Calculated properties

- Y2O2Te (space group I4/mmm): DFT-PBEsol (remark: without LO-TO splitting) ω$_{max}$(Γ) 518 cm⁻¹
- Co2 Fe1 N1 Pd1 (space group P4/mmm, no. 123): hybrid DFT (HSE06) net spin moment 1.42 μB per atom
- K2SnNbO6 (space group Fm-3m): SCAN computed band gap 0.00 eV
- Ga2AlPBi2 (space group I-4m2): PET-MAD-S 1.6 (machine-learned potential) formation enthalpy -0.07 eV atom⁻¹